DFT results

We ran DFT-HSE06 on Sb on the Ga site (SbGa) in wurtzite gallium nitride (charge +1, spin 1/2, about C3v symmetry, nucleus: Sb with 4 N at 2.07 to 2.12 Å, part of the defect, 2.12 Å from the atom with the most spin) (remark: the isotropic part lacks core polarization) and found that its principal component of the ¹²¹Sb hyperfine A tensor with the lowest absolute value is 10016 MHz, its A(¹²¹Sb) principal value (second largest in magnitude) is 10032 MHz and its largest-magnitude principal component of A(¹²¹Sb) is 10032 MHz.
We ran DFT-HSE06 on Sb on the Zn site (SbZn) in zincite (zinc oxide) (charge +2, spin 1/2, about C3v symmetry, nucleus: Sb with 4 O at 1.99 Å, part of the defect and with the most spin) (remark: this charge is never the stable one; the isotropic part lacks core polarization) and found that its principal component of the ¹²¹Sb hyperfine A tensor with the lowest absolute value is 10824 MHz, its A(¹²¹Sb) principal value (second largest in magnitude) is 10824 MHz and its largest-magnitude principal component of A(¹²¹Sb) is 10845 MHz.